Simulation summary

α-cristobalite SiO2(101) surface with a single-silanol density of 4.9 nm⁻², reaction O-H* + O-Hf(NEtMe)3* → (O)2Hf(NEtMe)2* + HNEtMe (later ligand exchange; following O-H* + Hf(NEtMe)4 → O-Hf(NEtMe)3* + HNEtMe; the grafted Hf is bonded to one O and one OH of the surface), 1.63 nm² surface cell by rev-vdW-DF2//r²SCAN+rVV10 (remark: not checked against measurements) → net reaction energy to the desorbed, separated products -0.15 eV, E_rxn to the isolated products, best site sampled -0.35 eV, reaction energy to the adsorbed products, before desorption -0.36 eV, E_des of the gaseous product 0.21 eV
dissociation of adsorbed NH3 into adsorbed NH2 and H on CO-precovered Mo(110) (7.1 CO per nm²), surface cell area 1.12 nm² by optB88-vdW//rev-vdW-DF2 (remark: not checked against measurements) → reaction energy at infinite separation of the adsorbed species -0.38 eV
cleavage of adsorbed SiH3CH3 into adsorbed SiH2CH3 and one H adatom on the Si-terminated (021) face of TiSi2 in the C49 structure (lattice constants ordered a < c < b) by r²SCAN+rVV10//rev-vdW-DF2 (remark: not checked against measurements) → reaction energy at infinite separation of the adsorbed species -1.33 eV
HCO* → CH* + O* on Al/Sc-terminated Al3Sc(111) by rev-vdW-DF2 (remark: not checked against measurements) → reaction energy at infinite separation of the adsorbed species -1.85 eV
the reaction CNH2* → NH2* + C* on Ru(10-15) by r²SCAN+rVV10//rev-vdW-DF2 (remark: not checked against measurements) → reaction energy at infinite separation of the adsorbed species -0.71 eV
surface reaction HCl_ads + O_ads → OH_ads + Cl_ads on Co(0001) by r²SCAN+rVV10//rev-vdW-DF2 (remark: not checked against measurements) → reaction energy at infinite separation of the adsorbed species -1.98 eV
otherwise Cl-covered Si(001)-2×1 with rebonded SB steps, reaction CH3* + H* → CH4(g) (recombinative desorption) at two neighbouring rebonded atoms at a step's foot (Si-CH3 and Si-H), 4.73 nm² cell by HSE06-D3(BJ)//r²SCAN+rVV10 (remark: not checked against measurements; a state with two lone dangling bonds may have a lower, spin-polarized form) → net reaction energy to the desorbed, separated products 2.22 eV, reaction energy to the adsorbed products, before desorption 2.05 eV, E_des of the gaseous product 0.17 eV
amorphous Al2O3 with 7.2 OH/nm², reaction [C5HF6O2]* + Mo(CO)6 → [C5HF6O2]Mo(CO)5* + CO at a full inhibitor layer of hexafluoroacetylacetone (enol) (bound by Hhfac + OH* → C5HO2F6* + H2O; 2.7 per nm²), 1.11 nm² supercell by rev-vdW-DF2//r²SCAN+rVV10 (remark: not checked against measurements; one patch of a glass that a learned potential made; the slab has a lower form) → ΔE, separated reactants → adsorbed products 0.93 eV, reaction energy to the fully separated products, referenced to the separated reactants 1.07 eV